DFT results

Ce2S2Te [P-3m1]
functional: PET-OMat-S (machine-learned potential)
B0: 48 GPa

HfZr2Ag [P4/mmm]
functional: hybrid DFT (HSE06)
remark: doubtful: it includes the strain energy of another functional's geometry
formation enthalpy: -0.1 eV per atom